First-principles data

We ran transition-state theory with Eckart tunneling on PBE0-D3(BJ)//ωB97X-D3(BJ) on the homogeneous gas-phase silylation step BCl3 + Si2Cl6 → BCl2SiCl3 + SiCl4 (remark: not checked against measurements) and found that its log10 k_HPL at 100 °C (k in cm³/molecule/s) is -47.6, its log10 k_HPL at 200 °C (k in cm³/molecule/s) is -40.8, its log10 k_HPL at 300 °C (k in cm³/molecule/s) is -36.3 and its log10 k_HPL at 400 °C (k in cm³/molecule/s) is -33.1.

When the gas-phase oxidative addition Ru(C2H5)Cp(CO) + SiH2Cl2 → Ru(SiH2Cl)(C2H5)CpCl(CO) is calculated with transition-state theory with Eckart tunneling on r2SCAN-D4//ωB97X-D3(BJ) (remark: the same calculation in ωB97M-V missed its lab check on rates; part of the path wasn't followed, so the barrier may be higher; may be far slower at low pressure), the log10 k_HPL at 100 °C (k in cm³/molecule/s) is -17.2, the log10 k_HPL at 200 °C (k in cm³/molecule/s) is -16.9, the log10 k_HPL at 300 °C (k in cm³/molecule/s) is -16.6 and the log10 k_HPL at 400 °C (k in cm³/molecule/s) is -16.4.

When the gas-phase reaction CoCp(CO)2 + Si(NH2)4 → Co(NHSi(NH2)3)(CO)2 + CpH (second reactant: a molecular model of an amino group; surface modeled: silicon nitride) is calculated with transition-state theory with Eckart tunneling on PW6B95-D3(BJ)//ωB97X-D3(BJ) (remark: not checked against measurements; another of the model's groups binds in the highest saddle, which may lie too low; needs a change of spin, so may be far slower), the log10 of the HPL rate coefficient (cm³ molecule⁻¹ s⁻¹) on the triplet PES at 100 °C is -32.4, the log10 of the HPL rate coefficient (cm³ molecule⁻¹ s⁻¹) on the triplet PES at 200 °C is -28.5, the log10 of the HPL rate coefficient (cm³ molecule⁻¹ s⁻¹) on the triplet PES at 300 °C is -26.0 and the log10 of the HPL rate coefficient (cm³ molecule⁻¹ s⁻¹) on the triplet PES at 400 °C is -24.2.

When the gas-phase reaction MoCl5 + Si(OH)2(OSiH3)2 → Mo(OSi(OH)(OSiH3)2)Cl4 + HCl (second reactant: a molecular model of a geminal silanol; surface modeled: silica) is calculated with transition-state theory with Eckart tunneling on PW6B95-D3(BJ)//ωB97X-D3(BJ) (remark: not checked against measurements), the log10 k_HPL at 100 °C (k in cm³/molecule/s) is -16.6, the log10 k_HPL at 200 °C (k in cm³/molecule/s) is -16.7, the log10 k_HPL at 300 °C (k in cm³/molecule/s) is -16.7 and the log10 k_HPL at 400 °C (k in cm³/molecule/s) is -16.7.

We ran transition-state theory with Eckart tunneling on PBE0-D3(BJ)//ωB97X-D3(BJ) on the gas-phase reaction Si(CH3)3(OCH3) + Si(NH2)4 → Si(CH3)3(NHSi(NH2)3) + CH3OH (second reactant: a molecular model of an amino group; surface modeled: silicon nitride) (remark: not checked against measurements) and found that its log10 k_HPL at 100 °C (k in cm³/molecule/s) is -33.4, its log10 k_HPL at 200 °C (k in cm³/molecule/s) is -29.7, its log10 k_HPL at 300 °C (k in cm³/molecule/s) is -27.2 and its log10 k_HPL at 400 °C (k in cm³/molecule/s) is -25.5.

When the homogeneous gas-phase CuI + SiH3 reaction producing a free copper atom plus SiH3I is calculated with transition-state theory with Eckart tunneling on CCSD(T)//ωB97X-D3(BJ) (remark: not checked against measurements; overstated, as the saddle lies below the reactants; its basis overbinds saddles with such heavy atoms, so the barrier is probably too low), the log10 k_HPL at 100 °C (k in cm³/molecule/s) is -9.4, the log10 k_HPL at 200 °C (k in cm³/molecule/s) is -9.4, the log10 k_HPL at 300 °C (k in cm³/molecule/s) is -9.5 and the log10 k_HPL at 400 °C (k in cm³/molecule/s) is -9.8.

When the ligand redistribution RhCl3(g) + Al(C2H5)3(g) → Rh(C2H5)Cl2(g) + Al(C2H5)2Cl(g) is calculated with transition-state theory with Eckart tunneling on ωB97M-V//ωB97X-D3(BJ) (remark: not checked against measurements; in ωB97M-V at 300 °C it's limited by collisions, so only an upper bound; a ground state's spin is unsure; overstated, as the saddle lies below the reactants; the pair may be trapped as a complex), the log10 k_HPL at 100 °C (k in cm³/molecule/s) is -9.6, the log10 k_HPL at 200 °C (k in cm³/molecule/s) is -9.5, the log10 k_HPL at 300 °C (k in cm³/molecule/s) is -9.5 and the log10 k_HPL at 400 °C (k in cm³/molecule/s) is -9.5.

When the gas-phase protolysis TiF4 + H2O2 → Ti(OOH)F3 + HF is calculated with transition-state theory with Eckart tunneling on PW6B95-D3(BJ)//ωB97X-D3(BJ) (remark: the same calculation in ωB97M-V missed its lab check on rates), the log10 k_HPL at 100 °C (k in cm³/molecule/s) is -18.3, the log10 k_HPL at 200 °C (k in cm³/molecule/s) is -17.4, the log10 k_HPL at 300 °C (k in cm³/molecule/s) is -16.8 and the log10 k_HPL at 400 °C (k in cm³/molecule/s) is -16.3.

We ran transition-state theory with Eckart tunneling on PW6B95-D3(BJ)//ωB97X-D3(BJ) (ωB97X-V for some structures) on the gas-phase reaction MoOF4 + Si(OH)3(Si(OH)3) → MoO(Si(OH)3)F3 + SiF(OH)3 (second reactant: a molecular model of an oxygen vacancy, which is an Si-Si bond; surface modeled: silica) (remark: not checked against measurements; another of the model's groups binds in the highest saddle, which may lie too low) and found that its log10 k_HPL at 100 °C (k in cm³/molecule/s) is -23.8, its log10 k_HPL at 200 °C (k in cm³/molecule/s) is -22.2, its log10 k_HPL at 300 °C (k in cm³/molecule/s) is -21.2 and its log10 k_HPL at 400 °C (k in cm³/molecule/s) is -20.4.

When the gas-phase abstraction Ru(C2H5)Cp(CO)2 + H → Ru(CH3CH)Cp(CO)2 + H2 is calculated with transition-state theory with Eckart tunneling on PBE0-D3(BJ)//ωB97X-D3(BJ) (remark: not checked against measurements), the log10 k_HPL at 100 °C (k in cm³/molecule/s) is -11.4, the log10 k_HPL at 200 °C (k in cm³/molecule/s) is -11.2, the log10 k_HPL at 300 °C (k in cm³/molecule/s) is -11.1 and the log10 k_HPL at 400 °C (k in cm³/molecule/s) is -11.0.

When the gas-phase protolysis InCp + HCOOH → In(HCOO) + CpH is calculated with transition-state theory with Eckart tunneling on ωB97M-V//ωB97X-D3(BJ) (remark: this method missed its lab check on rates), the log10 k_HPL at 100 °C (k in cm³/molecule/s) is -20.7, the log10 k_HPL at 200 °C (k in cm³/molecule/s) is -19.4, the log10 k_HPL at 300 °C (k in cm³/molecule/s) is -18.4 and the log10 k_HPL at 400 °C (k in cm³/molecule/s) is -17.7.

We ran transition-state theory with Eckart tunneling on ωB97M-V//ωB97X-D3(BJ) on the gas-phase reaction CoCp(CO) + SiH3OH → CoH(OSiH3)Cp(CO) (second reactant: a molecular model of a lone silanol, in its smallest model; surface modeled: silica) (remark: not checked against measurements; needs a change of spin, so may be far slower) and found that its log10 of the high-pressure rate constant k∞ (cm³ molecule⁻¹ s⁻¹) on the singlet potential energy surface at T = 100 °C is -29.1, its log10 of the high-pressure rate constant k∞ (cm³ molecule⁻¹ s⁻¹) on the singlet potential energy surface at T = 200 °C is -26.3, its log10 of the high-pressure rate constant k∞ (cm³ molecule⁻¹ s⁻¹) on the singlet potential energy surface at T = 300 °C is -24.5 and its log10 of the high-pressure rate constant k∞ (cm³ molecule⁻¹ s⁻¹) on the singlet potential energy surface at T = 400 °C is -23.1.

When the gas-phase silylation GaF3 + SiH2Cl2 → Ga(SiHCl2)F2 + HF is calculated with transition-state theory with Eckart tunneling on PW6B95-D3(BJ)//ωB97X-D3(BJ) (remark: not checked against measurements), the log10 k_HPL at 100 °C (k in cm³/molecule/s) is -32.0, the log10 k_HPL at 200 °C (k in cm³/molecule/s) is -28.3, the log10 k_HPL at 300 °C (k in cm³/molecule/s) is -25.8 and the log10 k_HPL at 400 °C (k in cm³/molecule/s) is -24.0.

When the gas-phase reaction Hf(CH3)2Cp2 + Si(OH)(OSiH3)3 → Hf(CH3)Cp2(OH) + Si(CH3)(OSiH3)3 (second reactant: a molecular model of a lone silanol; surface modeled: silica) is calculated with transition-state theory with Eckart tunneling on r2SCAN-D4//ωB97X-D3(BJ) (remark: not checked against measurements), the log10 k_HPL at 100 °C (k in cm³/molecule/s) is -28.1, the log10 k_HPL at 200 °C (k in cm³/molecule/s) is -26.3, the log10 k_HPL at 300 °C (k in cm³/molecule/s) is -25.0 and the log10 k_HPL at 400 °C (k in cm³/molecule/s) is -24.1.

When the gas-phase protolysis Zn(C2H5)2 + HI → Zn(C2H5)I + C2H6 is calculated with transition-state theory with Eckart tunneling on PW6B95-D3(BJ)//ωB97X-D3(BJ) (remark: the same calculation in ωB97M-V missed its lab check on rates), the log10 k_HPL at 100 °C (k in cm³/molecule/s) is -15.5, the log10 k_HPL at 200 °C (k in cm³/molecule/s) is -15.0, the log10 k_HPL at 300 °C (k in cm³/molecule/s) is -14.7 and the log10 k_HPL at 400 °C (k in cm³/molecule/s) is -14.4.

When the gas-phase reaction Ru(C2H5)Cp(CO)2 + SiF(OSiH3)3 → RuCpF(CO)2 + Si(OSiH3)3(CH2CH3) (second reactant: a molecular model of a fluoride; surface modeled: silica) is calculated with transition-state theory with Eckart tunneling on PBE0-D3(BJ)//ωB97X-D3(BJ) (remark: not checked against measurements; part of the path wasn't followed, so the barrier may be higher), the log10 k_HPL at 100 °C (k in cm³/molecule/s) is -45.3, the log10 k_HPL at 200 °C (k in cm³/molecule/s) is -39.3, the log10 k_HPL at 300 °C (k in cm³/molecule/s) is -35.3 and the log10 k_HPL at 400 °C (k in cm³/molecule/s) is -32.5.

When the gas-phase ligand exchange Ru(CH3)Cp(CO)2 + Si2H6 → RuHCp(CO)2 + CH3SiH2SiH3 is calculated with transition-state theory with Eckart tunneling on PW6B95-D3(BJ)//ωB97X-D3(BJ) (remark: not checked against measurements; part of the path wasn't followed, so the barrier may be higher), the log10 k_HPL at 100 °C (k in cm³/molecule/s) is -39.2, the log10 k_HPL at 200 °C (k in cm³/molecule/s) is -34.1, the log10 k_HPL at 300 °C (k in cm³/molecule/s) is -30.7 and the log10 k_HPL at 400 °C (k in cm³/molecule/s) is -28.3.

When the gas-phase protolysis MoO2Br2 + (CH3)2NNH2 → MoO2(CH3N(CH3)NH)Br + HBr is calculated with transition-state theory with Eckart tunneling on ωB97M-V//ωB97X-D3(BJ) (remark: this method missed its lab check on rates), the log10 k_HPL at 100 °C (k in cm³/molecule/s) is -17.5, the log10 k_HPL at 200 °C (k in cm³/molecule/s) is -17.2, the log10 k_HPL at 300 °C (k in cm³/molecule/s) is -16.9 and the log10 k_HPL at 400 °C (k in cm³/molecule/s) is -16.8.

We ran transition-state theory with Eckart tunneling on PBE0-D3(BJ)//ωB97X-D3(BJ) on the gas-phase reaction MoOCl4 + Si(OOH)(OSiH3)3 → Mo(OOSi(OSiH3)3)(OH)Cl4 (second reactant: a molecular model of a hydroperoxide; surface modeled: silica) (remark: not checked against measurements; another of the model's groups binds in the highest saddle, which may lie too low) and found that its log10 k_HPL at 100 °C (k in cm³/molecule/s) is -30.6, its log10 k_HPL at 200 °C (k in cm³/molecule/s) is -28.0, its log10 k_HPL at 300 °C (k in cm³/molecule/s) is -26.2 and its log10 k_HPL at 400 °C (k in cm³/molecule/s) is -24.8.

When the homogeneous gas-phase silylation step AlH(CH3)2 + SiH4 → AlH(SiH3)(CH3) + CH4 is calculated with transition-state theory with Eckart tunneling on PBE0-D3(BJ)//ωB97X-D3(BJ) (remark: not checked against measurements), the log10 k_HPL at 100 °C (k in cm³/molecule/s) is -27.2, the log10 k_HPL at 200 °C (k in cm³/molecule/s) is -24.2, the log10 k_HPL at 300 °C (k in cm³/molecule/s) is -22.2 and the log10 k_HPL at 400 °C (k in cm³/molecule/s) is -20.7.

We ran transition-state theory with Eckart tunneling on r2SCAN-D4//ωB97X-D3(BJ) on the gas-phase reaction Hf(CH3)2Cp2 + Si(OH)(OSiH3)3 → Hf(OSi(OSiH3)3)(CH3)Cp2 + CH4 (second reactant: a molecular model of a lone silanol; surface modeled: silica) (remark: not checked against measurements; overstated, as the saddle lies below the reactants) and found that its log10 k_HPL at 100 °C (k in cm³/molecule/s) is -18.5, its log10 k_HPL at 200 °C (k in cm³/molecule/s) is -18.5, its log10 k_HPL at 300 °C (k in cm³/molecule/s) is -18.4 and its log10 k_HPL at 400 °C (k in cm³/molecule/s) is -18.4.

We ran transition-state theory with Eckart tunneling on PBE0-D3(BJ)//ωB97X-D3(BJ) (ωB97X-V for some structures) on the gas-phase ligand exchange MoF6 + AlCl3 → MoClF5 + AlCl2F (remark: not checked against measurements; overstated, as the saddle lies below the reactants) and found that its log10 k_HPL at 100 °C (k in cm³/molecule/s) is -14.3, its log10 k_HPL at 200 °C (k in cm³/molecule/s) is -14.3, its log10 k_HPL at 300 °C (k in cm³/molecule/s) is -14.3 and its log10 k_HPL at 400 °C (k in cm³/molecule/s) is -14.3.

When the vapor-phase conversion of IrCl3 into IrH2Cl3 via H2 oxidative addition is calculated with transition-state theory with Eckart tunneling on r2SCAN-D4//ωB97X-D3(BJ) (remark: the same calculation in ωB97M-V missed its lab check on rates; a lower saddle may exist; needs a change of spin, so may be far slower; overstated, as the saddle lies below the reactants; may be far slower at low pressure; strong spin-orbit coupling is left out), the log10 of the HPL rate coefficient (cm³ molecule⁻¹ s⁻¹) on the triplet PES at 100 °C is -8.8, the log10 of the HPL rate coefficient (cm³ molecule⁻¹ s⁻¹) on the triplet PES at 200 °C is -8.8, the log10 of the HPL rate coefficient (cm³ molecule⁻¹ s⁻¹) on the triplet PES at 300 °C is -8.8 and the log10 of the HPL rate coefficient (cm³ molecule⁻¹ s⁻¹) on the triplet PES at 400 °C is -8.9.

We ran transition-state theory with Eckart tunneling on PW6B95-D3(BJ)//ωB97X-D3(BJ) on the ligand redistribution SiH3N(CH3)2(g) + BCl3(g) → SiH2ClN(CH3)2(g) + BHCl2(g) (remark: not checked against measurements) and found that its log10 k_HPL at 100 °C (k in cm³/molecule/s) is -20.6, its log10 k_HPL at 200 °C (k in cm³/molecule/s) is -19.5, its log10 k_HPL at 300 °C (k in cm³/molecule/s) is -18.7 and its log10 k_HPL at 400 °C (k in cm³/molecule/s) is -18.2.